PBEsol+SOC gives hexagonal NiPtFe$_{4}$ (P6/mmm) ((0001) in-plane biaxial strain of +2%) a D(E) averaged from about 0.2 eV below to about 0.2 eV above E$_{F}$ of 1.363 states/eV per atom, a maximum local spin moment of 2.043 μB and a largest absolute orbital contribution to an atom's magnetic moment of 0.058 μB. TPSS gives trigonal Hf$_{3}$SSe$_{2}$Te$_{3}$ (P3m1) a D(E) averaged from about 0.2 eV below to about 0.2 eV above E$_{F}$ of 0.204 states/eV per atom. PBEsol gives trigonal Pd$_{2}$Ir$_{7}$ (P$\bar{3}$1m) a D(E) averaged from about 0.2 eV below to about 0.2 eV above E$_{F}$ of 1.170 states/eV per atom. PBEsol predicts that C15b Ni$_{4}$LuMg has a D(E) averaged from about 0.2 eV below to about 0.2 eV above E$_{F}$ of 0.851 states/eV per atom. PBEsol gives monoclinic MoWNb (C2/m) (at 4 gigapascals) (remark: doubtful: the average over energy may be far from the value at the Fermi level itself, and can even change the other way) a D(E) averaged from about 0.2 eV below to about 0.2 eV above E$_{F}$ of 0.479 states/eV per atom. LAK gives NbO2 (I41/amd) (+3% biaxial strain in the (001) plane, other dimensions held) a D(E) averaged from about 0.2 eV below to about 0.2 eV above E$_{F}$ of 0.312 states/eV per atom. HISS predicts that orthorhombic Ni$_{2}$PdCo$_{3}$ (Amm2) has a D(E) averaged from about 0.2 eV below to about 0.2 eV above E$_{F}$ of 0.323 states/eV per atom, a spin polarization around the Fermi energy of -40.51 % and a maximum local spin moment of 2.311 μB. HISS predicts that tetragonal Ni$_{2}$Ce$_{3}$B$_{2}$N$_{3}$ (I4/mmm) (+1% biaxial strain in (001), no Poisson relaxation) has a D(E) averaged from about 0.2 eV below to about 0.2 eV above E$_{F}$ of 0.478 states/eV per atom. PBEsol predicts that trigonal NiMo$_{4}$Ru (P3m1) (at 2.5 gigapascals) has a D(E) averaged from about 0.2 eV below to about 0.2 eV above E$_{F}$ of 0.951 states/eV per atom. r²SCAN predicts that La2YBiTe2 (Imm2) (+1.2% uniaxial strain along [001]) has a D(E) averaged from about 0.2 eV below to about 0.2 eV above E$_{F}$ of 0.548 states/eV per atom, a strain energy of 0.842 meV atom⁻¹ and a uniaxial stress σ (positive in tension) of 0.653 GPa. PBEsol predicts that monoclinic HgAsP (C2) (remark: doubtful) has a D(E) averaged from about 0.2 eV below to about 0.2 eV above E$_{F}$ of 0.319 states/eV per atom. vdW-DF-cx predicts that orthorhombic Zn$_{2}$AuCdY$_{4}$ (Pmm2) ((100) in-plane biaxial strain of +2.25%) has a D(E) averaged from about 0.2 eV below to about 0.2 eV above E$_{F}$ of 0.906 states/eV per atom. vdW-DF predicts that monoclinic CuNa$_{2}$NiO$_{4}$ (P2/m) has a D(E) averaged from about 0.2 eV below to about 0.2 eV above E$_{F}$ of 0.430 states/eV per atom, a spin polarization around the Fermi energy of -8.22 % and a maximum local spin moment of 0.773 μB. HSE06 predicts that Ta3Rh (Cmcm) has a D(E) averaged from about 0.2 eV below to about 0.2 eV above E$_{F}$ of 0.458 states/eV per atom. LAK predicts that rhombohedral Al$_{4}$CoRh$_{2}$Ag (R$\bar{3}$m) has a D(E) averaged from about 0.2 eV below to about 0.2 eV above E$_{F}$ of 0.508 states/eV per atom. PBEsol predicts that orthorhombic InAl$_{2}$Co$_{5}$ (Cmmm) has a D(E) averaged from about 0.2 eV below to about 0.2 eV above E$_{F}$ of 1.073 states/eV per atom, a spin polarization around the Fermi energy of -45.68 % and a maximum local spin moment of 1.699 μB. r²SCAN gives tetragonal Cu$_{2}$O (P4$_{2}$/mnm) a D(E) averaged from about 0.2 eV below to about 0.2 eV above E$_{F}$ of 0.098 states/eV per atom. SCAN+rVV10 gives tetragonal Al$_{5}$TaTi$_{4}$ (P4/mmm) ((001) in-plane biaxial strain of -0.8%) a D(E) averaged from about 0.2 eV below to about 0.2 eV above E$_{F}$ of 0.695 states/eV per atom. PBEsol gives layered perovskite Sr2MoO4 (I4/mmm) (+1% uniaxial strain along [001]) a D(E) averaged from about 0.2 eV below to about 0.2 eV above E$_{F}$ of 0.336 states/eV per atom, a strain energy of 0.754 meV atom⁻¹ and a uniaxial stress σ (positive in tension) of 2.028 GPa. rev-vdW-DF2 gives L10 CuAu (uniaxial strain ∥ [110]: -0.8%) a D(E) averaged from about 0.2 eV below to about 0.2 eV above E$_{F}$ of 0.292 states/eV per atom, a strain energy of 0.140 meV atom⁻¹ and a uniaxial stress σ (positive in tension) of -0.558 GPa. vdW-DF2 gives tetragonal In$_{5}$Ni$_{2}$Zr (I4/mmm) ((001) in-plane biaxial strain of +1%) a D(E) averaged from about 0.2 eV below to about 0.2 eV above E$_{F}$ of 0.463 states/eV per atom, a strain energy of 1.165 meV atom⁻¹ and an average in-plane stress (tensile positive) of 0.878 GPa. r²SCAN gives tetragonal Zr$_{2}$Si (I4/mcm) (uniaxial strain ∥ [001]: +1.5%) a D(E) averaged from about 0.2 eV below to about 0.2 eV above E$_{F}$ of 0.510 states/eV per atom, a strain energy of 2.926 meV atom⁻¹ and a uniaxial stress σ (positive in tension) of 3.099 GPa. HSE06 gives orthorhombic Al$_{5}$NiCoTa (Pmm2) a D(E) averaged from about 0.2 eV below to about 0.2 eV above E$_{F}$ of 0.306 states/eV per atom, a Voigt–Reuss–Hill shear modulus of 78.05 GPa, a polycrystalline Young's modulus (Hill) of 199.0 GPa, a Poisson's ratio (Hill) of 0.275, an isotropic aggregate V$_{P}$ of 6.214 km s⁻¹ and a polycrystalline shear wave velocity of 3.463 km s⁻¹. HSE06 gives tetragonal Al$_{2}$In$_{3}$P$_{5}$ (P4/mmm) a D(E) averaged from about 0.2 eV below to about 0.2 eV above E$_{F}$ of 0.253 states/eV per atom. HSE06 gives cubic Ta (Fd$\bar{3}$m) a D(E) averaged from about 0.2 eV below to about 0.2 eV above E$_{F}$ of 0.945 states/eV per atom. PBEsol predicts that orthorhombic Co$_{2}$AlNb (Amm2) (in the unit cell of NbIrCo$_{2}$) has a D(E) averaged from about 0.2 eV below to about 0.2 eV above E$_{F}$ of 0.774 states/eV per atom. r²SCAN predicts that cubic InCr$_{6}$Si (Pm$\bar{3}$) ((001) in-plane biaxial strain of +1%) has a D(E) averaged from about 0.2 eV below to about 0.2 eV above E$_{F}$ of 0.637 states/eV per atom, a strain energy of 2.843 meV atom⁻¹ and an average in-plane stress (tensile positive) of 3.489 GPa. r²SCAN gives monoclinic W$_{2}$TaHfC$_{4}$ (C2/m) a D(E) averaged from about 0.2 eV below to about 0.2 eV above E$_{F}$ of 0.201 states/eV per atom. r2SCAN-L gives cubic GaTi$_{3}$C (Pm$\bar{3}$m) a D(E) averaged from about 0.2 eV below to about 0.2 eV above E$_{F}$ of 0.617 states/eV per atom. r²SCAN predicts that Sc6C2N (C2/m) (on the lattice of Y6C2N) has a D(E) averaged from about 0.2 eV below to about 0.2 eV above E$_{F}$ of 1.080 states/eV per atom. PBEsol+SOC gives tetragonal MoS$_{2}$ (P4$_{2}$/mnm) a D(E) averaged from about 0.2 eV below to about 0.2 eV above E$_{F}$ of 0.635 states/eV per atom. PBEsol gives tetragonal Pt$_{4}$CaSrSb$_{4}$ (P4mm) a D(E) averaged from about 0.2 eV below to about 0.2 eV above E$_{F}$ of 0.500 states/eV per atom.